With DFT (r2SCAN), we obtain for NiSi2O6 in #136 an energy of formation of -2.18 eV per atom. Calculations on Ru3Fe in #221 with DFT (r2SCAN) yield an energy of formation of 0.18 eV per atom. Calculations on Zr5O3 in #36 with DFT (r2SCAN) yield an energy of formation of -2.20 eV per atom. Calculations on Tl2NiGeO5 in C2/m with r2SCAN+U yield an energy of formation of -1.22 eV per atom. With r2SCAN+rVV10, we obtain for Ti2GeO6 in #150 an energy of formation of -2.86 eV per atom. Calculations on LaGeNbSe5 in #4 with r2SCAN+rVV10 yield an energy of formation of -1.09 eV per atom. With DFT (r2SCAN), we obtain for Ni4Si3 in #62 (spin-paired calculation) an energy of formation of -0.47 eV per atom. Calculations on Mo2ScN3 in #144 with DFT (r2SCAN) yield an energy of formation of -1.08 eV per atom. With DFT (r2SCAN), we obtain for Hf2CuO5 in #62 an energy of formation of -2.92 eV per atom. Calculations on Ti4Fe4La8GeAsP2N12 in #6 with DFT (r2SCAN) yield an energy of formation of -1.47 eV per atom. With DFT (r2SCAN), we obtain for PdVSe2 in C2/m an energy of formation of -0.60 eV per atom. With DFT (r2SCAN), we obtain for MgMnVO3 in P3m1 an energy of formation of -2.35 eV per atom. Calculations on KSr2Ni2O6 in C2/c with r2SCANh yield an energy of formation of -1.90 eV per atom. With r2SCAN+rVV10, we obtain for westerveldite (iron monoarsenide) an energy of formation of -0.13 eV per atom. As measured, it has a formation enthalpy of -43.51 kJ/mol (westerveldite, 298.15 K). Calculations on SnAlInO5 in #10 with r2SCAN+rVV10 yield an energy of formation of -2.33 eV per atom. Calculations on Sn3PtTa2 in #51 with DFT (r2SCAN) yield an energy of formation of -0.17 eV per atom.